Computed values

crystal, symmetry, case, theory, strong-absorption onset (α = 10 μm⁻¹) [eV], 589 nm reflectivity [%], n at 589 nm, 589 nm extinction coefficient, n at 193 nm, 193 nm extinction coefficient, measured
tetragonal YbFCl, P4/nmm, under 3 GPa, PBEsol, 7.131, 9.997, 1.925, 0.000, 2.347, 0.013, -
cubic As4GeS8, F-43m, -, LDA, 1.601, 40.37, 4.359, 0.720, 1.278, 2.229, -
trigonal ordered Ga0.75Al0.25Se0.75S0.25, P3m1, under 4.5 GPa, HSE06+D3(BJ), 3.599, 23.06, 2.847, 0.000, 2.563, 2.478, -
rhombohedral PbBi2HfO6, R3, -, DD-RSH-CAM, 4.206, 16.59, 2.374, 0.000, 2.864, 1.444, -
monoclinic Sr2LuSbO6, C2/m, -, PBE0, 6.905, 8.830, 1.846, 0.000, 2.259, 0.056, -
Al6As5Sb, Pm, -, PBEsol, 2.501, 35.07, 3.900, 0.129, 1.031, 2.563, -
rhombohedral Sr2BaAsPO8, R3m, -, mBEEF, 6.338, 7.961, 1.786, 0.000, 2.202, 0.169, -
monoclinic Ta2O5, C2/m, under 12 GPa, TPSSh, 4.269, 14.79, 2.250, 0.000, 2.183, 1.155, Ta2O5 (phase not stated) at ambient pressure: refractive index 2.28 (at 400 nm)
monoclinic GaB3NPAs2, Cm, -, HSE06, 3.285, 28.16, 3.259, 0.096, 3.049, 2.912, -
tetragonal Ag2CuPS4, I-42m, -, r2SCAN, 2.045, 30.46, 3.358, 0.568, 2.183, 1.442, -
monoclinic ordered Ba0.5Sr0.5O2, C2/m, under 16 GPa, evGW@r²SCAN, 9.085, 8.983, 1.856, 0.000, 2.091, 0.010, -
RbAlS2, P42/m, -, TASK, 6.687, 5.390, 1.605, 0.000, 2.046, 0.070, -